Within RPBE on r2SCAN geometries, Ca on Os's site in OsAl (space group Pm-3m) (remark: not checked against measurements) is found to have a heat of solution of calcium (references: bulk Ca and bulk Os) of 2.31 eV.
One Ar atom in amorphous Ga2O3 network (at the minimum-energy site of one simulation cell, centre 2.26 Å from the closest atom of the guest-free glass, closest contact Ar···O = 2.68 Å) was studied in r2SCAN on r2SCAN+rVV10 geometries (remark: not checked against measurements; a learned potential made the glass; bonds of the glass change), where its solution energy (relative to the free gas, negative if bound) equals 1.30 eV.